Calculated properties

Within MACE-MPA-0 (machine-learned potential), Pb₅Cd₂Se₂Te₅ (space group No. 160) is found to have an elastic stiffness constant C44 of 15.79 GPa, a Poisson's ratio (Hill) of 0.375, a polycrystalline P-wave velocity of 2.732 km s⁻¹, a transverse sound velocity vt of the polycrystalline aggregate of 1.221 km s⁻¹ and an elastic Debye temperature θD of 129.4 K. Within PET-OMat-S (machine-learned potential), LaMn2SiGeC (space group P4mm) is found to have an elastic stiffness constant C44 of 99.08 GPa, a Poisson's ratio (Hill) of 0.227, a polycrystalline P-wave velocity of 6.235 km s⁻¹, a transverse sound velocity vt of the polycrystalline aggregate of 3.704 km s⁻¹ and an elastic Debye temperature θD of 502.4 K. Within PET-OMat-S+D3(BJ) (machine-learned potential), InGaWO₆ (space group No. 163) is found to have an elastic stiffness constant C44 of 69.39 GPa, a Poisson's ratio (Hill) of 0.307, a polycrystalline P-wave velocity of 5.941 km s⁻¹, a transverse sound velocity vt of the polycrystalline aggregate of 3.137 km s⁻¹ and an elastic Debye temperature θD of 459.7 K. Within MACE-MPA-0 (machine-learned potential), Ir₂PbGa₂ (space group No. 194) is found to have an elastic stiffness constant C44 of 56.97 GPa, a Poisson's ratio (Hill) of 0.366, a polycrystalline P-wave velocity of 3.543 km s⁻¹, a transverse sound velocity vt of the polycrystalline aggregate of 1.630 km s⁻¹ and an elastic Debye temperature θD of 202.6 K. Within PET-OMat-S (machine-learned potential), LaIr₂GaSi (space group No. 107) is found to have an elastic stiffness constant C44 of 79.36 GPa, a Poisson's ratio (Hill) of 0.251, a polycrystalline P-wave velocity of 4.574 km s⁻¹, a transverse sound velocity vt of the polycrystalline aggregate of 2.637 km s⁻¹ and an elastic Debye temperature θD of 329.7 K. RhNi7 (space group Fm-3m) was studied in PBEsol, where its elastic stiffness constant C44 equals 148.5 GPa, its largest single-site spin moment (m_max) equals 0.766 Bohr magnetons, its magnetocrystalline anisotropy energy (MAE, easy axis positive) equals 0.000 meV per atom, its magnetocrystalline anisotropy energy density (positive for an easy axis) equals 0.000 MJ/m³, its orbital magnetic moment of the most magnetic element equals 0.048 Bohr magnetons and its Poisson's ratio (Hill) equals 0.296. Within MACE-MPA-0 (machine-learned potential), MnIr3Al2 (space group P4/mmm) (remark: not the ground state) is found to have an elastic stiffness constant C44 of 140.4 GPa, a Poisson's ratio (Hill) of 0.314, a polycrystalline P-wave velocity of 5.406 km s⁻¹, a transverse sound velocity vt of the polycrystalline aggregate of 2.817 km s⁻¹ and an elastic Debye temperature θD of 391.5 K. Within MACE-MPA-0+D3(BJ) (machine-learned potential), Ga₇P₅As₂ (space group No. 119) is found to have an elastic stiffness constant C44 of 53.24 GPa, a Poisson's ratio (Hill) of 0.287, a hardness (Vickers, empirical estimate) of 6.193 GPa, a polycrystalline P-wave velocity of 5.535 km s⁻¹, a transverse sound velocity vt of the polycrystalline aggregate of 3.023 km s⁻¹ and an elastic Debye temperature θD of 364.1 K. Fe₅Co₄Ni (space group No. 83) was studied in MACE-MPA-0 (machine-learned potential), where its elastic stiffness constant C44 equals 140.5 GPa, its Poisson's ratio (Hill) equals 0.299, its polycrystalline P-wave velocity equals 6.292 km s⁻¹, its transverse sound velocity vt of the polycrystalline aggregate equals 3.372 km s⁻¹ and its elastic Debye temperature θD equals 494.1 K. Within PET-OMat-S (machine-learned potential), FeRuPt₄Ni₄ (space group No. 99) is found to have an elastic stiffness constant C44 of 115.7 GPa, a Poisson's ratio (Hill) of 0.322, a polycrystalline P-wave velocity of 4.749 km s⁻¹, a transverse sound velocity vt of the polycrystalline aggregate of 2.435 km s⁻¹ and an elastic Debye temperature θD of 343.4 K. Ta₂MnIn (space group No. 123) was studied in PET-OMat-S (machine-learned potential), where its elastic stiffness constant C44 equals 60.64 GPa, its Poisson's ratio (Hill) equals 0.343, its polycrystalline P-wave velocity equals 4.221 km s⁻¹, its transverse sound velocity vt of the polycrystalline aggregate equals 2.064 km s⁻¹ and its elastic Debye temperature θD equals 267.1 K. Pt2HgSn4 (space group R-3m) was studied in PET-OMAD-S (machine-learned potential), where its elastic stiffness constant C44 equals 16.63 GPa, its Poisson's ratio (Hill) equals 0.392, its polycrystalline P-wave velocity equals 3.128 km s⁻¹, its transverse sound velocity vt of the polycrystalline aggregate equals 1.321 km s⁻¹ and its elastic Debye temperature θD equals 156.9 K. IrRu8 (space group I4/mmm) was studied in SevenNet-l3i5 (machine-learned potential), where its elastic stiffness constant C44 equals 139.8 GPa, its Poisson's ratio (Hill) equals 0.362, its polycrystalline P-wave velocity equals 5.911 km s⁻¹, its transverse sound velocity vt of the polycrystalline aggregate equals 2.751 km s⁻¹ and its elastic Debye temperature θD equals 382.5 K. In3Al2P3As2 (space group R3m) was studied in PET-OMAD-S (machine-learned potential), where its elastic stiffness constant C44 equals 27.72 GPa, its Poisson's ratio (Hill) equals 0.293, its hardness (Vickers, empirical estimate) equals 4.790 GPa, its polycrystalline P-wave velocity equals 4.978 km s⁻¹, its transverse sound velocity vt of the polycrystalline aggregate equals 2.695 km s⁻¹ and its elastic Debye temperature θD equals 308.8 K. tin selenide (space group No. 186) was studied in rev-vdW-DF2, where its elastic stiffness constant C44 equals 13.65 GPa and its Poisson's ratio (Hill) equals 0.264. Experimentally, SnSe (α, Pnma) has a Poisson's ratio of 0.22. Mg4S2SeTe (space group P-4m2) was studied in PET-OMAD-S (machine-learned potential), where its elastic stiffness constant C44 equals 19.18 GPa, its Poisson's ratio (Hill) equals 0.365, its polycrystalline P-wave velocity equals 4.727 km s⁻¹, its transverse sound velocity vt of the polycrystalline aggregate equals 2.181 km s⁻¹ and its elastic Debye temperature θD equals 247.4 K. Within PBEsol, AuSbO₂ (space group No. 166) is found to have an elastic stiffness constant C44 of 5.64 GPa, a Poisson's ratio (Hill) of 0.435, a polycrystalline P-wave velocity of 3.880 km s⁻¹, a transverse sound velocity vt of the polycrystalline aggregate of 1.319 km s⁻¹ and an elastic Debye temperature θD of 173.6 K. Within PET-OMat-S (machine-learned potential), PtNi₃Cu₂ (space group No. 164) is found to have an elastic stiffness constant C44 of 60.34 GPa, a Poisson's ratio (Hill) of 0.318, a polycrystalline P-wave velocity of 4.975 km s⁻¹, a transverse sound velocity vt of the polycrystalline aggregate of 2.571 km s⁻¹ and an elastic Debye temperature θD of 374.6 K. Cd6Hg2Se5Te3 (space group P3m1) was studied in Stillinger-Weber (force field), where its elastic stiffness constant C44 equals 21.18 GPa, its Poisson's ratio (Hill) equals 0.294, its polycrystalline P-wave velocity equals 3.501 km s⁻¹, its transverse sound velocity vt of the polycrystalline aggregate equals 1.891 km s⁻¹ and its elastic Debye temperature θD equals 202.3 K. ordered Ba₀.₅Ca₀.₅O (space group No. 123) was studied in rigid-ion Morse (force field), where its elastic stiffness constant C44 equals 25.35 GPa, its Poisson's ratio (Hill) equals 0.272, its polycrystalline P-wave velocity equals 4.962 km s⁻¹, its transverse sound velocity vt of the polycrystalline aggregate equals 2.777 km s⁻¹ and its elastic Debye temperature θD equals 354.7 K. Within MACE-MPA-0 (machine-learned potential), KBiHf₂O₆ (space group No. 146) is found to have an elastic stiffness constant C44 of 63.74 GPa, a Poisson's ratio (Hill) of 0.225, a polycrystalline P-wave velocity of 4.810 km s⁻¹, a transverse sound velocity vt of the polycrystalline aggregate of 2.865 km s⁻¹ and an elastic Debye temperature θD of 388.3 K. Within PBEsol, MgCoFe2B (space group P4/mmm) (remark: doubtful: the cell is unstable against strain in DFT) is found to have an elastic stiffness constant C44 of 63.43 GPa, a Poisson's ratio (Hill) of 0.283, a polycrystalline P-wave velocity of 6.971 km s⁻¹, a transverse sound velocity vt of the polycrystalline aggregate of 3.837 km s⁻¹ and an elastic Debye temperature θD of 567.9 K. UCu2Si2 (space group I4/mmm) was studied in PET-OMat-S (machine-learned potential), where its elastic stiffness constant C44 equals 80.76 GPa, its Poisson's ratio (Hill) equals 0.262, its polycrystalline P-wave velocity equals 4.859 km s⁻¹, its transverse sound velocity vt of the polycrystalline aggregate equals 2.760 km s⁻¹ and its elastic Debye temperature θD equals 365.5 K. In₄NPAs₂ (space group No. 115) was studied in PBEsol, where its elastic stiffness constant C44 equals 36.11 GPa, its Poisson's ratio (Hill) equals 0.318, its hardness (Vickers, empirical estimate) equals 4.397 GPa, its polycrystalline P-wave velocity equals 4.376 km s⁻¹, its transverse sound velocity vt of the polycrystalline aggregate equals 2.259 km s⁻¹ and its elastic Debye temperature θD equals 261.8 K.